DFT results

cobalt (No. 225), freestanding 1.21 nm (100) film, d = 7 ML, current parallel to [011], T = 300 K by DFT-PBEsol (remark: not checked against measurements) => G_ball/W (ΔE_F = -0.2 eV) 23.3 G₀/nm, G_ball/W (ΔE_F = -0.1 eV) 22.9 G₀/nm, G_ball/W (ΔE_F = +0.1 eV) 22.2 G₀/nm, G_ball/W (ΔE_F = +0.2 eV) 24.5 G₀/nm
molybdenum phosphide (No. 187), freestanding 0.84 nm (10-10) film, 6-atomic-layer slab with inequivalent surfaces, ordered N overlayer adsorbed on the P-terminated top at a coverage of 9.7 atoms nm⁻², current in the [0001] direction at 300 K by RPBE on rescaled r²SCAN geometries (remark: not checked against measurements) => G_ball/W 6.53 G₀/nm, Sharvin conductance per unit area 0.598 ×10¹⁵ S/m², bulk-normalized ballistic conductance per area 0.811, (σ/τ)/(σ/τ)_bulk at equal constant τ 0.901, ballistic conductance normalized to the clean-film value in the same crystallographic direction 0.791
silver (No. 225), freestanding 1.9 nm (111) film, d = 8 ML, current parallel to [10-1], T = 300 K by PBEsol + non-self-consistent spin-orbit coupling on rescaled r²SCAN geometries (remark: not checked against measurements) => G_ball/W (ΔE_F = -0.2 eV) 21.6 G₀/nm, G_ball/W (ΔE_F = -0.1 eV) 21.9 G₀/nm, G_ball/W (ΔE_F = +0.1 eV) 22.6 G₀/nm, G_ball/W (ΔE_F = +0.2 eV) 22.8 G₀/nm
aluminum (No. 225), freestanding 2.96 nm (110) film, d = 21 ML, current parallel to [1-10], T = 300 K by PBEsol on rescaled r²SCAN geometries (remark: not checked against measurements) => G_ball/W (ΔE_F = -0.2 eV) 47.4 G₀/nm, G_ball/W (ΔE_F = -0.1 eV) 49.0 G₀/nm, G_ball/W (ΔE_F = +0.1 eV) 49.5 G₀/nm, G_ball/W (ΔE_F = +0.2 eV) 50.7 G₀/nm